First-principles data

Formula & Space group & Method & Resistivity at 300 K of a square wire 8 nm wide [μΩ cm] \\
\hline
rock salt yttrium arsenide & - & PBEsol & 69.7 \\
TiP-type ZrAs & P63/mmc & PBEsol & 53.5 \\
Ti$_2$CdC MAX phase & - & PBEsol & 21.0 \\
Ti$_2$Si$_2$SbTe & P4mm, No. 99 & PBEsol & 41.3 \\
NaIn$_2$ & Cmcm, No. 63 & PBEsol & 26.9 \\
SrNiN & P4$_2$/mmc, No. 131 & PBEsol & 6.3 \\
L11 PtAg & - & PBEsol & 9.7 \\
SrIr3B2 & P6/mmm & PBEsol & 34.6 \\
SrTl$_2$ & P6$_3$/mmc, No. 194 & PBEsol & 76.3 \\
ScTiN2 & R-3m & PBEsol & 26.9 \\
LiIr2Ge & Fm-3m & PBEsol & 12.4 \\
CsCl-type CaPd & Pm-3m & PBEsol & 18.9 \\
MgIr4GaAl2 & P4/mmm & PBEsol & 14.4 \\
Sc2RhPd & Fm-3m & PBEsol & 14.2 \\
Mg$_2$Rh$_3$Al$_2$ & I4/mmm, No. 139 & PBEsol & 30.9 \\
LiCu$_2$S$_2$ & P$\bar{4}$m2, No. 115 & PBEsol & 41.1 \\
Na$_2$TaN$_2$ & P$\bar{3}$m1, No. 164 & PBEsol & 36.6 \\
TiSnS$_2$ & R$\bar{3}$m, No. 166 & PBEsol & 38.3 \\
TiZnAl$_2$ & P4/mmm, No. 123 & PBEsol & 21.9 \\
Y$_2$CuSi$_3$ & Imm2, No. 44 & PBEsol & 39.0 \\
LiIrAuIn4 & P4/mmm & PBEsol & 25.8 \\
YbRu$_2$As$_2$ & I4/mmm, No. 139 & PBEsol & 23.8 \\
LiAg$_3$ & I4/mmm, No. 139 & PBEsol & 13.1 \\
Th$_2$NiC$_2$ & I4/mmm, No. 139 & PBEsol & 45.8 \\